DFT results

When Pd-site Bi (BiPd) (9-fold site) in Pd<sub>3</sub>S [Cmcm, orthorhombic] (site fraction 1/24) is calculated with DFT (r2SCAN), the substitution energy E<sub>sub</sub> is 0.97 eV. When ZnVO<sub>3</sub> [Cmcm, orthorhombic] is calculated with DFT (r2SCAN) (remark: doubtful), the average electron effective mass is 1.88 m0. We ran WC on the (110) surface of Nb<sub>2</sub>VMo [F-43m, cubic] (4.5 Å thin film) (remark: doubtful: it includes the strain energy of another functional's geometry) and found that its surface energy per unit area is 2.63 J m-2. We ran DFT-PBEsol on a neutral Hf vacancy (VHf) in Hf<sub>4</sub>NiSi [P4/mcc, tetragonal] (24-atom simulation cell) and found that its DOS near E<sub>F</sub> (about ±0.4 eV) is 0.940 states/eV per atom.